compound; symmetry; system; functional; remark; result
MgNbPBr; Pmm2; -; r²SCAN; -; "density of states N(E) averaged over approximately EF ± 0.2 eV 0.511 states/eV per atom; avg. Fermi velocity vF 3.857 10⁵ m/s"
WMoN2; P-6m2; -; GGA-PBE; -; density of states N(E) averaged over approximately EF ± 0.2 eV 0.567 states/eV per atom
WTiSi2; Imm2; +1% uniaxial strain along [001]; GGA-PBEsol; -; "density of states N(E) averaged over approximately EF ± 0.2 eV 0.374 states/eV per atom; avg. Fermi velocity vF 4.978 10⁵ m/s; strain energy 0.726 meV/atom; uniaxial stress σ (positive in tension) 1.694 GPa"
CoAl (cobalt aluminide); Pm-3m; at the lattice parameters of CoSi; LDA; -; "density of states N(E) averaged over approximately EF ± 0.2 eV 0.416 states/eV per atom; avg. Fermi velocity vF 3.426 10⁵ m/s; largest local magnetic moment (spin contribution) 0.000 μB"
TaN (tantalum nitride); P6_3/mmc; -; LDA; -; "density of states N(E) averaged over approximately EF ± 0.2 eV 0.171 states/eV per atom; avg. Fermi velocity vF 4.077 10⁵ m/s"
Zn5Y; P6/mmm; -; LDA (VWN); -; density of states N(E) averaged over approximately EF ± 0.2 eV 0.320 states/eV per atom
HoB2 (holmium diboride); P6/mmm; (0001) biaxial strain, ε = +1%; r²SCAN; doubtful; "density of states N(E) averaged over approximately EF ± 0.2 eV 0.305 states/eV per atom; spin polarization near EF -6.93 %"
NiPtGe2; Pmn2_1; (001) biaxial strain, ε = -0.5%; r²SCAN; -; "density of states N(E) averaged over approximately EF ± 0.2 eV 0.330 states/eV per atom; strain energy 0.566 meV/atom; mean biaxial stress (tension positive) -1.110 GPa"